Simulation summary

Au_i in β-trisilicon tetranitride in P6_3/m (net spin 1 μB at charge -2 and 0 μB at charge -3) was studied in DFT-HSE06 (remark: one charge is never the lowest (negative U); such energies were too low in their lab check), where its vertical photoionisation energy for electron release from charge state -3 equals 1.77 eV and its vertical emission energy for radiative capture of a hole by the defect in charge state -3 equals 4.00 eV. The reaction C2H5S* + H* → EtSH at a full inhibitor layer of ethanethiol (bound by EtSH + OH* → C2H5S* + H2O; 4.5 per nm²) on amorphous Al2O3 with 7.2×10¹⁴ OH/cm² (1.11 nm² cell) was studied in transition-state theory on rev-vdW-DF2//r²SCAN+rVV10 (remark: r2SCAN+rVV10 missed its lab check on layers' densities and losses; an unconfirmed saddle; one patch of a glass that a learned potential made; the slab has a lower form; with estimated vibrations), where its lg(r_net / s⁻¹) per site, competing pathways excluded, T = 150 °C equals -3.4, its lg(r_net / s⁻¹) per site, competing pathways excluded, T = 250 °C equals 0.6, its lg(r_net / s⁻¹) per site, competing pathways excluded, T = 350 °C equals 3.2 and its lg(r_net / s⁻¹) per site, competing pathways excluded, T = 450 °C equals 5.1. Within r²SCAN+rVV10, GaN:Y (16.7 cat%), layered hexagonal structure with the layers fixed flat (stress-free, one quasi-random Ga40Y8N48 cell) is found to have a mean atomic charge of Ga from Bader analysis of 1.66 e, a mean atomic charge of Y from Bader analysis of 2.00 e and a mean atomic charge of N from Bader analysis of -1.72 e. Within r²SCAN+rVV10, the reaction O-H* + Mo(PhEt)2 → O-Mo(PhEt)(PhEt·H)* (Mo(PhEt)2 = bis(ethylbenzene)molybdenum) at a full inhibitor layer of acetic acid (bound by AcOH + OH* → C2H3O2* + H2O; 3.4 per nm²), less one molecule per cell, on amorphous SiO2 with 4.1×10¹⁴ OH/cm² (1.45 nm² cell) (remark: not checked against measurements; one patch of a glass that a learned potential made; the slab has a lower form) is found to have an adsorbed-product state energy with respect to the isolated reactants of 0.68 eV.